{"compound": "Bi2Au6Ba", "space_group": "Immm, #71", "method": "r²SCAN+rVV10", "intensity reflection coefficient at 450 nm [%]": 56, "intensity reflection coefficient at 550 nm [%]": 57, "intensity reflection coefficient at 633 nm [%]": 58, "intensity reflection coefficient at 650 nm [%]": 58}
{"compound": "Sr2CaMg3Sn4", "space_group": "P-4m2", "method": "r2SCAN meta-GGA", "intensity reflection coefficient at 450 nm [%]": 52, "intensity reflection coefficient at 550 nm [%]": 49, "intensity reflection coefficient at 633 nm [%]": 45, "intensity reflection coefficient at 650 nm [%]": 45}
{"compound": "Ga6RhMg2", "space_group": "P-3m1, #164", "method": "r2SCAN meta-GGA", "intensity reflection coefficient at 450 nm [%]": 61, "intensity reflection coefficient at 550 nm [%]": 65, "intensity reflection coefficient at 633 nm [%]": 64, "intensity reflection coefficient at 650 nm [%]": 65}
{"compound": "BeCu12La", "space_group": "Fm-3c, #226", "method": "r2SCAN meta-GGA", "intensity reflection coefficient at 450 nm [%]": 59, "intensity reflection coefficient at 550 nm [%]": 62, "intensity reflection coefficient at 633 nm [%]": 71, "intensity reflection coefficient at 650 nm [%]": 74}